Computed values

hydroxylated monoclinic HfO2(-111), with 2.3 terminal OH and 2.3 bridging OH per nm², reaction O-H* + SiI4 → O-SiI3* + HI (first ligand exchange), 1.31 nm² cell / rev-vdW-DF2//r2SCAN+rVV10 (remark: r2SCAN+rVV10 missed its lab check on barriers; a higher saddle may lie on the way; the reference surface relaxed to a lower form; the saddle may be that of another motion; the surface rearranged as it relaxed) / activation barrier (from an intermediate) 0.60 eV / transition-state energy (relative to the separated reactants) -1.01 eV / reverse barrier (from an intermediate) 1.05 eV / overall barrier (largest rise from any state to a later one, desorption included) 1.01 eV
monoclinic diarsenic triselenide in C2/m, #12, B substitutional on Se (BSe), Wyckoff position 4i, 3-fold coordinated by As, average bond length 2.64 Å / DD-RSH-CAM (remark: a charge may not be stable; a lower state may be missing; this method missed its lab check) / transition level above valence band (+3/+1) 0.21 eV / transition level below conduction band (+3/+1) 0.72 eV / transition level above valence band (+1/-3) 0.79 eV / transition level below conduction band (+1/-3) 0.15 eV
WO3 in P21/c, Ca on W's site / r2SCAN with HSE06 band edges (remark: a further charge may be stable) / highest stable charge -2 e / lowest stable charge -4 e
activated complex in the gas-phase protolytic reaction between RuCl4 and HCOOH that yields Ru(HCOO)Cl3 and HCl, singlet reaction channel / ωB97X-D3(BJ) / Ru-Cl distance (breaking bond) 2.61 Å / Ru-Cl Mayer bond order (breaking bond) 0.39 / H-O distance (breaking bond) 2.59 Å / H-O Mayer bond order (breaking bond) 0.00 / Ru-O distance (forming bond) 1.92 Å / Ru-O Mayer bond order (forming bond) 0.83
α-cristobalite SiO2(101) with 4.9 single silanols per nm², band of the antisymmetric C-H stretch of CH3 bonded to N (the higher in wavenumber of 2 such; 5 modes per cell) at the reacting site after the step Hf-O-H* + Hf(NMe2)4 → Hf-O-Hf(NMe2)3* + HNMe2 (earlier: HfCl4 binds at O-H and loses Cl as HCl, then H2O replaces the grafted group's Cl with OH, releasing HCl (three times)), 1.6 nm² cell / r2SCAN+rVV10 (remark: the product may have lower forms) / mean length of the stretching bonds 1.094 Å / Cartesian force constant between the bond's two atoms (along the bond) 29.4 eV/Å²
zinc blende GaN with Be on 25% of the cation sites and Si on 25% of the cation sites, stress-free, one quasi-random Ga24Be12Si12N48 cell / r2SCAN+rVV10 (remark: not checked against measurements) / lattice constant a 4.282 Å
reaction Ru(hfac)2(CO)2* → Ru(CF3C(O)CC(CF3)O)(hfac)(CO)2* + H* on Ru(0001) precovered with 23.9 B per nm², 1.59 nm² cell, hfac: hexafluoroacetylacetonate / rev-vdW-DF2 (remark: the barrier may be too high, as the path starts above the reactants' lowest state; the search may have missed a lower arrangement of the layer) / C-H distance in the transition state (breaking bond) 1.45 Å / magnitude of the transition state's imaginary frequency (rigid slab) 1127 cm-1 / net Bader charge on the adsorbate in the transition state -1.61 e / zero-point correction to the forward barrier -0.18 eV
*CHCHCHCHCHCH + *O → *CHCHCHCCHCH + *OH on Rh(100) / rev-vdW-DF2 / C-H distance in the transition state (breaking bond) 1.38 Å / H-O distance in the transition state (forming bond) 1.24 Å / magnitude of the transition state's imaginary frequency (rigid slab) 1435 cm-1 / net Bader charge on the adsorbate in the transition state -1.14 e / zero-point correction to the forward barrier -0.16 eV
O_i point defect near the interface of a-HfO2 on a-InGaZn4O7, within amorphous HfO2, 0.1 Å off interface 2, attached to 1 O in charge state q = +2, to 2 Hf and 1 In in charge state q = -2 / HISS (remark: one site in one model; a metastable level in HSE06; the defect moves or rebonds away from this site; its depth differs with its charge; the same calculation in HSE06 missed its lab check) / transition level above valence band of amorphous InGaZn4O7 (0/-1) 3.24 eV
A-type lanthanum sesquioxide, vacancy-assisted diffusion of substitutional Be on La sites, path: the lowest for long-range travel within one plane, charge -4 / DFT (PBEsol) (remark: the pair may not be bound; a rival form or path lies close; not checked against measurements) / lowest principal value of the saddle's elastic dipole less the ground state's orientation average (positive if it expands the crystal) 4.1 eV / middle principal value of the saddle's elastic dipole less the ground state's orientation average (positive if it expands the crystal) 6.8 eV / highest principal value of the saddle's elastic dipole less the ground state's orientation average (positive if it expands the crystal) 22.0 eV
hafnium zirconate in Pc, #7, complex formed by an Y substitutional on Zr and an O monovacancy (YZr–VO), polar orthorhombic phase, Hf and Zr in alternate (001) planes, charge 0, spin 1/2, on the O site with 1 Hf and 2 Zr at a mean 2.11 Å, about C1 symmetry, nucleus: O with 2 Zr at 2.10 to 2.36 Å and 2 Hf at 2.17 to 2.20 Å, 2.2 Å from the atom with the most spin / PBEsol on HSE06 geometries (remark: the sign means little, as η is near 1) / quadrupole coupling eQVzz/h of ¹⁷O -0.86 MHz
GeH4/β-Si3N4(0001) (clean surface), associative (non-dissociative) adsorption at 0.67 nm⁻² / r2SCAN+rVV10 (remark: the surface is metastable, as it has a lower form; at best metastable, as a reacted form is lower in r2SCAN+rVV10) / net Bader charge on the adsorbate 0.01 e / vacuum level shift on adsorption -0.51 eV
a layer of atomic F on the Ni-terminated δ-Ni2Si(100) surface, axes b < a < c, 5.7 F atoms/nm² / r2SCAN+rVV10 on rescaled rev-vdW-DF2 geometries (remark: the same calculation in rev-vdW-DF2 missed its lab check on pure metals; the clean slab may be magnetic) / mean adsorption energy per F atom (F taken from gaseous HF minus ½ H2, negative if exothermic) -0.87 eV
bare GaN(10-10), ordered monolayer of the thiol C12H23F3S (R-SH → RS* + H*, R = 12,12,12-trifluorododecyl, H* on a surface anion) / r2SCAN+rVV10 on rev-vdW-DF2 geometries (remark: this kind of calculation missed its lab check) / packing density with the lowest energy per molecule (out of 2.43, 3.04 and 4.06) 3.04 molecules/nm²
vapor-phase GeH2 insertion into a bond of InF3 producing In(GeH2F)F2 / PW6B95-D3(BJ)//ωB97X-D3(BJ) / reaction enthalpy at 298 K -243.1 kJ/mol
rock-salt magnesium monoxide, Zr substitutional on Mg (ZrMg), charge 0, spin 1, about D4h symmetry, nucleus: Zr with 6 O at 2.21 to 2.28 Å, part of the defect and with the most spin / r2SCAN on HSE06 geometries (remark: not checked against measurements) / quadrupole coupling eQVzz/h of ⁹¹Zr 19.3 MHz